{"compound": "LiSrInAs2", "space_group": "C2/m", "method": "r2SCAN+rVV10", "EFG V_zz (Li) [×10²¹ V/m²]": 0.08, "quadrupole asymmetry parameter for lithium": 0.43, "magnitude of C_Q(Li) [MHz]": 0.077, "Li NQR frequency ν_NQR (highest line) [MHz]": 0.040, "EFG V_zz (Sr) [×10²¹ V/m²]": -7.17, "quadrupole asymmetry parameter for strontium": 0.60}
{"compound": "Sr8Sb5Te", "space_group": "I-4", "method": "r2SCAN+rVV10", "EFG V_zz (Te) [×10²¹ V/m²]": 5.05, "quadrupole asymmetry parameter for tellurium": 0.00}
{"compound": "Ca2NbVO6", "space_group": "P2_1/c", "method": "r2SCAN+U", "EFG V_zz (Ca) [×10²¹ V/m²]": -2.04, "quadrupole asymmetry parameter for calcium": 0.25, "magnitude of C_Q(Ca) [MHz]": 2.02, "Ca NQR frequency ν_NQR (highest line) [MHz]": 0.429, "EFG V_zz (Nb) [×10²¹ V/m²]": -4.52, "quadrupole asymmetry parameter for niobium": 0.62}
{"compound": "BaSrZr2O6", "space_group": "Cmmm", "method": "r2SCAN meta-GGA", "EFG V_zz (Ba) [×10²¹ V/m²]": 9.93, "quadrupole asymmetry parameter for barium": 0.22, "magnitude of C_Q(Ba) [MHz]": 56.7, "Ba NQR frequency ν_NQR (highest line) [MHz]": 28.6, "EFG V_zz (Sr) [×10²¹ V/m²]": 5.51, "quadrupole asymmetry parameter for strontium": 0.28}
{"compound": "NiPdCu2", "space_group": "Pmmn", "method": "r2SCAN meta-GGA", "EFG V_zz (Ni) [×10²¹ V/m²]": 5.55, "quadrupole asymmetry parameter for nickel": 0.65, "magnitude of C_Q(Ni) [MHz]": 21.7, "Ni NQR frequency ν_NQR (highest line) [MHz]": 11.6, "EFG V_zz (Pd) [×10²¹ V/m²]": 2.79, "quadrupole asymmetry parameter for palladium": 0.50}
{"compound": "CsMn2GeI8", "space_group": "C2/m", "method": "r2SCAN+U+rVV10", "EFG V_zz (Cs) [×10²¹ V/m²]": -5.56, "quadrupole asymmetry parameter for cesium": 0.72, "magnitude of C_Q(Cs) [MHz]": 0.461, "Cs NQR frequency ν_NQR (highest line) [MHz]": 0.093, "EFG V_zz (Mn) [×10²¹ V/m²]": -2.99, "quadrupole asymmetry parameter for manganese": 0.56}
{"compound": "Ag2SnTe2", "space_group": "Pm", "method": "r2SCAN+rVV10", "EFG V_zz (Sn) [×10²¹ V/m²]": -7.33, "quadrupole asymmetry parameter for tin": 0.25}
{"compound": "beta1-K2UF6", "method": "r2SCAN+U", "EFG V_zz (K) [×10²¹ V/m²]": 2.06, "quadrupole asymmetry parameter for potassium": 0.00, "magnitude of C_Q(K) [MHz]": 3.00, "K NQR frequency ν_NQR (highest line) [MHz]": 1.50}
{"compound": "Hf2TiSi2", "space_group": "P4/mbm", "method": "r2SCAN meta-GGA", "EFG V_zz (Hf) [×10²¹ V/m²]": -2.59, "quadrupole asymmetry parameter for hafnium": 0.98, "magnitude of C_Q(Hf) [MHz]": 211, "Hf NQR frequency ν_NQR (highest line) [MHz]": 40.6, "EFG V_zz (Ti) [×10²¹ V/m²]": 0.29, "quadrupole asymmetry parameter for titanium": 0.00}
{"compound": "Y2MgCu3Ga4", "space_group": "P-4m2", "method": "r2SCAN meta-GGA", "EFG V_zz (Y) [×10²¹ V/m²]": 4.95, "quadrupole asymmetry parameter for yttrium": 0.28, "EFG V_zz (Mg) [×10²¹ V/m²]": -0.61, "quadrupole asymmetry parameter for magnesium": 0.00, "magnitude of C_Q(Mg) [MHz]": 2.92, "Mg NQR frequency ν_NQR (highest line) [MHz]": 0.877}
{"compound": "Ba2CaReO6", "space_group": "P-1", "method": "r2SCAN meta-GGA", "EFG V_zz (Ba) [×10²¹ V/m²]": -1.33, "quadrupole asymmetry parameter for barium": 0.29, "magnitude of C_Q(Ba) [MHz]": 7.59, "Ba NQR frequency ν_NQR (highest line) [MHz]": 3.85, "EFG V_zz (Ca) [×10²¹ V/m²]": -0.059, "quadrupole asymmetry parameter for calcium": 0.72}
{"compound": "Zr4IrN2", "space_group": "Cmcm", "method": "r2SCAN meta-GGA", "EFG V_zz (N) [×10²¹ V/m²]": 0.39, "quadrupole asymmetry parameter for nitrogen": 0.76, "magnitude of C_Q(N) [MHz]": 0.193, "N NQR frequency ν_NQR (highest line) [MHz]": 0.182}
{"compound": "BaCaTe2", "space_group": "I4_1/amd", "method": "r2SCAN+rVV10", "EFG V_zz (Ba) [×10²¹ V/m²]": 4.34, "quadrupole asymmetry parameter for barium": 0.00, "magnitude of C_Q(Ba) [MHz]": 24.8, "Ba NQR frequency ν_NQR (highest line) [MHz]": 12.4, "EFG V_zz (Ca) [×10²¹ V/m²]": -2.01, "quadrupole asymmetry parameter for calcium": 0.00}
{"compound": "AgCu2MgO2(SeO4)2", "space_group": "P1", "method": "r2SCAN+U", "EFG V_zz (Ag) [×10²¹ V/m²]": -9.32, "quadrupole asymmetry parameter for silver": 0.59, "EFG V_zz (Mg) [×10²¹ V/m²]": -2.06, "quadrupole asymmetry parameter for magnesium": 0.35, "magnitude of C_Q(Mg) [MHz]": 9.90, "Mg NQR frequency ν_NQR (highest line) [MHz]": 2.90}
{"compound": "Sr2PdAuP2", "space_group": "P-6m2", "method": "r2SCAN meta-GGA", "EFG V_zz (Sr) [×10²¹ V/m²]": -2.03, "quadrupole asymmetry parameter for strontium": 0.00, "magnitude of C_Q(Sr) [MHz]": 15.0, "Sr NQR frequency ν_NQR (highest line) [MHz]": 2.49}
{"compound": "Ag2FeF6", "space_group": "P4_2/mnm", "method": "r2SCAN+U", "EFG V_zz (Ag) [×10²¹ V/m²]": 10.4, "quadrupole asymmetry parameter for silver": 0.12, "EFG V_zz (Fe) [×10²¹ V/m²]": -3.59, "quadrupole asymmetry parameter for iron": 0.66}
{"compound": "Sc6FeRh5", "space_group": "Immm", "method": "r2SCAN meta-GGA", "EFG V_zz (Fe) [×10²¹ V/m²]": -0.83, "quadrupole asymmetry parameter for iron": 0.31}
{"compound": "CaY2GaN", "space_group": "P4/mmm", "method": "r2SCAN meta-GGA", "EFG V_zz (Ca) [×10²¹ V/m²]": -6.94, "quadrupole asymmetry parameter for calcium": 0.00, "magnitude of C_Q(Ca) [MHz]": 6.85, "Ca NQR frequency ν_NQR (highest line) [MHz]": 1.47, "EFG V_zz (Y) [×10²¹ V/m²]": -17.4, "quadrupole asymmetry parameter for yttrium": 0.10}
{"compound": "Rb2NaVF6", "space_group": "R-3m", "method": "r2SCAN+U", "EFG V_zz (Rb) [×10²¹ V/m²]": 0.34, "quadrupole asymmetry parameter for rubidium": 0.00, "magnitude of C_Q(Rb) [MHz]": 1.11, "Rb NQR frequency ν_NQR (highest line) [MHz]": 0.554, "EFG V_zz (Na) [×10²¹ V/m²]": -0.018, "quadrupole asymmetry parameter for sodium": 0.00}
{"compound": "RbLiAc2S4", "space_group": "Cmcm", "method": "r2SCAN+rVV10", "EFG V_zz (Rb) [×10²¹ V/m²]": 1.35, "quadrupole asymmetry parameter for rubidium": 0.93, "magnitude of C_Q(Rb) [MHz]": 4.37, "Rb NQR frequency ν_NQR (highest line) [MHz]": 2.48, "EFG V_zz (Li) [×10²¹ V/m²]": -0.041, "quadrupole asymmetry parameter for lithium": 0.18}
{"compound": "Bi2MgO5", "space_group": "Cmcm", "method": "r2SCAN meta-GGA", "EFG V_zz (Bi) [×10²¹ V/m²]": -17.4, "quadrupole asymmetry parameter for bismuth": 0.63, "magnitude of C_Q(Bi) [MHz]": 177, "Bi NQR frequency ν_NQR (highest line) [MHz]": 28.5, "EFG V_zz (Mg) [×10²¹ V/m²]": 1.12, "quadrupole asymmetry parameter for magnesium": 0.50}
{"compound": "Mn2GaS4", "space_group": "Fd-3m", "method": "r2SCAN meta-GGA", "EFG V_zz (Mn) [×10²¹ V/m²]": 1.32, "quadrupole asymmetry parameter for manganese": 0.00, "magnitude of C_Q(Mn) [MHz]": 10.5, "Mn NQR frequency ν_NQR (highest line) [MHz]": 3.16, "EFG V_zz (Ga) [×10²¹ V/m²]": 0.00, "EFG V_zz (S) [×10²¹ V/m²]": 7.76}
{"compound": "Sr2Sn2As2P", "space_group": "C2/m", "method": "r2SCAN+rVV10", "EFG V_zz (Sr) [×10²¹ V/m²]": 3.81, "quadrupole asymmetry parameter for strontium": 0.35, "magnitude of C_Q(Sr) [MHz]": 28.1, "Sr NQR frequency ν_NQR (highest line) [MHz]": 4.64, "EFG V_zz (Sn) [×10²¹ V/m²]": -5.65, "quadrupole asymmetry parameter for tin": 0.12}
{"compound": "LaScPd2", "space_group": "P4/mmm", "method": "r2SCAN meta-GGA", "EFG V_zz (La) [×10²¹ V/m²]": -14.9, "quadrupole asymmetry parameter for lanthanum": 0.00, "magnitude of C_Q(La) [MHz]": 74.4, "La NQR frequency ν_NQR (highest line) [MHz]": 15.9, "EFG V_zz (Sc) [×10²¹ V/m²]": 2.03, "quadrupole asymmetry parameter for scandium": 0.00}